Task: estimate the GGA-PBE result for W3Mo in R-3m (+3.6% biaxial strain in the (11-20) plane).
Answer: density of states within about 0.2 eV of the Fermi energy 0.522 states/eV per atom, average electron speed at the Fermi level 7.033 10⁵ m/s, elastic strain energy 58.75 meV/atom and mean in-plane stress σ_∥ (positive = tensile) 15.20 GPa

Q: What does GW (G0W0@PBE) give for ordered Sn0.25Si0.75C in P-43m (at 4 GPa)?
A: The theoretical E_g (direct) is 2.502 eV.

Q: What does PET-MAD-S 1.6 (machine-learned potential) give for Hg2Be3S4Se in R3m (remark: without LO-TO splitting)?
A: The highest-frequency Γ mode without LO–TO splitting is 626 cm^-1.

Q: What does r²SCAN give for rutile tin dioxide in P42/mnm?
A: The lowest zone-centre optic mode frequency (negative when imaginary) is 118.7 cm^-1.

Q: What does PBE+D3 give for ordered Cd0.5Zn0.5S0.75Se0.25 in P3m1?
A: The CBM effective mass is 0.13 m_0.

Q: What does GGA-PBE give for a sheet of GeZrBi2Br2 (on the lattice of HfZrBi2Br2)?
A: The work function φ is 4.2 eV.

Q: What does GGA-PBEsol give for ordered Mg0.5Cd0.5GaAlO4 in Imm2 (-1% uniaxial strain along [100])?
A: The average volume per atom is 10 Å3/atom.

Task: estimate the LDA result for Cs2LiSbI6 in Fm-3m (+1.5% biaxial strain in the (001) plane).
Answer: CBM effective mass 0.33 m_0